{"compound": "low-density amorphous InGaZnO₄ (4.75 g/cm³)", "system": "O atom (neighbours Zn at 1.87 Å (which has 3 O), Zn at 1.95 Å (4 O), Ga at 2.04 Å (3 O); 2.96 Å from the defect) at an O vacancy (charge 0; the missing O was bonded to 1 In and 2 Ga; nearest metals Ga at 1.5 Å, In at 1.9 Å, Ga at 2.7 Å, Zn at 3.2 Å and Zn at 3.3 Å)", "method": "DFT (r2SCAN)", "remark": "such values missed their lab check; a learned potential made the glass", "NQCC C_Q for ¹⁷O [MHz]": 3.22, "ηQ": 0.60}
{"compound": "clean (111) facet of Cu", "system": "reaction [C5H4N]* + RuCp2 → C5H5* + [C5H4N]Ru(C5H5)* (RuCp2 = bis(cyclopentadienyl)ruthenium) at a full inhibitor layer of pyridine (bound by pyridine → C5H4N* + ½ H2; 4.7 per nm²), simulation cell cross-section 1.48 nm²", "method": "optB88-vdW//r²SCAN+rVV10", "remark": "not checked against measurements; from a constrained structure, not a true saddle", "ETS relative to the separated reactants [eV]": 5.60, "activation energy Ea referenced to the adsorbed state [eV]": 6.31}
{"compound": "gaseous Mg(CF3)Cl⁻", "system": "doublet, anion of: chloro(trifluoromethyl)magnesium", "method": "ωB97X-D3(BJ)", "interatomic distance d(Mg-C) [Å]": 2.225, "interatomic distance d(Mg-Cl) [Å]": 2.298, "angle between the Mg–C and Mg–Cl bonds [degrees]": 114}
{"compound": "4H-SiC", "space_group": "P6₃mc", "system": "substitutional P on the C site paired with the C self-interstitial, 4H polytype, charge -1, C1 symmetry, local vibrational mode: the highest of 2, an asymmetric C-C-Si stretch", "method": "HSE06 at r²SCAN's lattice", "vibrational frequency in the harmonic approximation [1/cm]": 1369}
{"compound": "single Li atom on free-standing monolayer 1H-WS₂ with a V_WS3 vacancy complex (one W and three neighbouring S, cut from the upper face)", "system": "adsorbed from above, 77-atom sheet supercell", "method": "HSE06+rVV10 on r²SCAN+rVV10 geometries", "HOMO energy relative to the vacuum level on the atom's side [eV]": -5.36, "LUMO level, with the atom-side vacuum level as zero [eV]": -4.60}
{"compound": "amorphous SiO₂ surface with an OH density of 4.1 nm⁻²", "system": "reaction O-[C5H13O2Si]* + HfCl4 → O-HfCl3* + [C5H13O2Si]Cl at a full inhibitor layer of trimethoxy(propyl)silane (bound by Si(nPr)(OMe)3 + H* → SiC5H13O2* + CH4O; 2.8 per nm²), less one molecule per cell,, simulation cell cross-section 1.45 nm²", "method": "rev-vdW-DF2//r²SCAN+rVV10", "remark": "not checked against measurements; one patch of a glass that a learned potential made; the slab has a lower form", "ΔE_rxn (separated reactants → adsorbed products) [eV]": -0.27}
{"compound": "the aqueous cleavage of the Ga-O bond of Ga(OH)F(H2O)-OGa(OH)2(H2O) (a cluster model of Ga2O3) by HF", "system": "3 further explicit waters, etchant at 1 mol/L, a path on which the metal first binds the new group", "method": "ωB97M-V/C-PCM//B3LYP-D4", "remark": "this method missed its lab check; includes the metal's uptake of water; the metal may hold too few waters; forms with a further bridge, which can be much lower, were left out", "Gibbs free energy of association of the separated reactants into the reactant complex at 25 °C [kJ/mol]": -2.2, "free energy of activation from the separated reactants to the first transition state at 25 °C (Ga–F bond formation with 2 hydrogen transfers) [kJ/mol]": 10.8, "relative Gibbs energy ΔG of the intermediate (bond uncleaved, incoming non-water group bound to the metal, 25 °C, separated reactants as zero) [kJ/mol]": -53.9, "G(TS2) − G(separated reactants) for the Ga–O bond-breaking step at 25 °C [kJ/mol]": -12.3, "Gibbs free energy of the product complex relative to the separated reactants at 25 °C [kJ/mol]": -18.7}
{"compound": "fcc Rh Σ5 (001) twist grain boundary containing Ru", "system": "one segregated atom for every 0.72 nm² of boundary", "method": "DFT-PBEsol", "remark": "the same calculation in r2SCAN missed its lab check", "ΔE_seg for the most stable segregation site, bulk Rh substitutional reference (negative = attractive) [eV]": -0.07}
{"compound": "gaseous AsH2(SiH3)", "system": "name: (silyl)arsine", "method": "ωB97M-V//ωB97X-D3(BJ)", "ΔE_relax (cation, neutral geometry → cation geometry) [eV]": -0.82}
{"compound": "an isolated pair of neutral Ni and Os atoms", "system": "lowest electronic state found, classical scattering by the repulsive part of the potential, by centre-of-mass energy", "method": "scalar-relativistic PBE0", "remark": "not checked against measurements", "momentum transfer cross-section σmt at a collision energy of 100 eV [Å²]": 4.06, "momentum transfer cross-section σmt at a collision energy of 300 eV [Å²]": 2.68, "momentum transfer cross-section σmt at a collision energy of 1000 eV [Å²]": 1.58, "momentum transfer cross-section σmt at a collision energy of 3000 eV [Å²]": 0.894}
{"compound": "bixbyite In₂O₃", "space_group": "Ia-3", "system": "substitutional Hf on the In site paired with the O self-interstitial, charge +1, C1 symmetry, local vibrational mode: the highest of 2, mainly a stretch of O-O", "method": "DFT (r2SCAN)", "remark": "its lab check passed, but had no case like this", "vibrational frequency in the harmonic approximation [1/cm]": 916, "harmonic vibrational frequency with ¹⁸O substituted for ¹⁶O at the defect O atom [1/cm]": 891, "ω_harm (¹⁶O → ¹⁸O at an O 1.48 Å from the defect O) [1/cm]": 890}
{"compound": "CoSi₂", "space_group": "Fm-3m", "system": "Hf at an interstitial site", "method": "DFT (r2SCAN)", "relaxation volume in a 192-site supercell [Å^3]": 21.0, "shortest defect–Si distance [Å]": 2.54, "net atomic charge of the Hf defect atom from Bader analysis [e]": 1.36}
{"compound": "the gas-phase ion-pair formation e⁻ + CClBr2 → CClBr⁺ + Br⁻ + e⁻", "method": "ωB97M-V//ωB97X-D3(BJ)", "remark": "not checked against measurements", "thermodynamic energy threshold E_thr at 0 K [eV]": 7.92}
{"compound": "clean (110) facet of W", "system": "reaction Hf(NMe2)4 → C8H23HfN4* + H* (by C-H scission; Hf(NMe2)4 = tetrakis(dimethylamido)hafnium) at a full inhibitor layer of butanoic acid (bound by nPrCOOH → C4H7O* + O* + ½ H2; 4.0 per nm²), less one molecule per cell,, 1.48 nm² supercell, gas pressure 10 Pa", "method": "transition-state theory on optB88-vdW//r²SCAN+rVV10", "remark": "not checked against measurements; with estimated vibrations", "Arrhenius activation energy of the reaction from the adsorbed state at 250 °C [eV]": 0.29, "decadic logarithm of the rate coefficient in s⁻¹ for reaction out of the adsorbed state at 250 °C": 5.7, "log10 of the reverse rate constant in s⁻¹ at 250 °C": 8.3, "log10 of the fraction of impinging molecules that react at 250 °C": -0.2}
{"compound": "Al(CH₂CHCH₂)(N(CH₃)₂)2 on an IrAl(110) surface with Al and Ir atoms in its terminating layer", "method": "rev-vdW-DF2", "ΔZPVE on adsorption [eV]": 0.08, "net adsorbate charge (Bader partitioning of the electron density) [e]": -0.04, "Δφ on adsorption at 1.79 nm² per adsorbate [eV]": -0.98, "wavenumber of the stiffest harmonic adsorbate mode [1/cm]": 3047}
{"compound": "the gas-phase dissociation SiH3CH2SiH2Me → SiH2Me + CH2SiH3", "system": "parent molecule: 1,3-disilabutane", "method": "CCSD(T)//ωB97X-D3(BJ)", "remark": "not checked against measurements", "bond strength (BDE, 0 K) [eV]": 3.79}